Simulation summary

TiSiC$_2$ (P3m1) (-1.5% biaxial strain in (11$\bar{2}$0), no Poisson relaxation) was studied in GGA-PBEsol (remark: doubtful: the k-points may have missed a band edge, or a crossing of bands), where its mean electron effective mass equals 0.80 electron masses.

Cr$_2$O$_3$ (R$\bar{3}$c) ((10$\bar{1}$0) biaxial strain, ε = +2%) was studied in r2SCAN meta-GGA (remark: doubtful), where its mean electron effective mass equals 2.36 electron masses.

Within rev-vdW-DF2, SnCdO$_2$ (P4/nmm) is found to have a mean electron effective mass of 0.55 electron masses.

YScAlN3 (P3m1) was studied in WC (remark: doubtful: the gap is so narrow that the bands may be inverted), where its mean electron effective mass equals 0.27 electron masses.